r2SCAN + T-matrix and Boltzmann transport gives Mg incorporated on the Sn sublattice (MgSn) in cassiterite (stannic oxide) (defect charge -1, spin moment 1 μ_B, n_def = 1×10²⁰ cm⁻³, scattering by free carriers excluded, direction-averaged) (remark: this method missed its lab check on dopants that give free carriers; the defect's scattering is probably a little low; leaves out scattering by the defect's spin or reorientation; the change in the bonds probably reaches beyond the atoms calculated; sensitive to a small gap between the defect's levels) a reduction of the lattice thermal conductivity at 300 K of 31 % and an added thermal resistivity at 300 K of 9.6 m K/kW.
HSE06 (partly with r2SCAN force constants) + T-matrix and Boltzmann transport gives interstitial Zn (Zn(i)) in wurtzite gallium(III) nitride [P6_3mc, No. 186] (direction-averaged, at a neutral defect density of 1e20 cm^-3) (remark: the same calculation in r2SCAN missed its lab check) a reduction of the lattice thermal conductivity at 300 K of 57 % and an added thermal resistivity at 300 K of 5.6 m K/kW.
r2SCAN + T-matrix and Boltzmann transport gives Cr incorporated on the Al sublattice (CrAl) in alpha-aluminium oxide (1 × 10^20 defects per cm^3, each with charge -1 and 4 unpaired electrons, no scattering by free carriers, mean over crystal directions) (remark: this method missed its lab check on dopants that give free carriers; the defect's scattering is probably a little low; leaves out scattering by the defect's spin or reorientation) a reduction of the lattice thermal conductivity at 300 K of 27 % and an added thermal resistivity at 300 K of 9.4 m K/kW.
r2SCAN + T-matrix and Boltzmann transport predicts that Mo incorporated on the B sublattice (MoB) in cubic boron monoarsenide (uncharged, spin moment 1 μ_B per defect, 1e20 defects per cm³) (remark: this method missed its lab check; leaves out scattering by the defect's spin or reorientation; rough, as its electronic state depends on the k-points) has a reduction of the lattice thermal conductivity at 300 K of 92 % and an added thermal resistivity at 300 K of 7.5 m K/kW.
HSE06 (partly with r2SCAN force constants) + T-matrix and Boltzmann transport gives Fe on Al's site in zinc-blende AlP [F-43m] (neutral, 5 unpaired electrons, 1e20 defects/cm³) (remark: the same calculation in r2SCAN missed its lab check; leaves out scattering by the defect's spin or reorientation) a reduction of the lattice thermal conductivity at 300 K of 40 % and an added thermal resistivity at 300 K of 6.2 m K/kW.
r2SCAN + T-matrix and Boltzmann transport gives interstitial Ni (Ni(i)) in cubic indium sesquioxide (charge state +4, free-carrier scattering neglected, defect concentration 1 × 10²⁰ cm⁻³) (remark: this method missed its lab check on dopants that give free carriers; the defect's scattering is probably a little low) a reduction of the lattice thermal conductivity at 300 K of 42 % and an added thermal resistivity at 300 K of 54 m K/kW.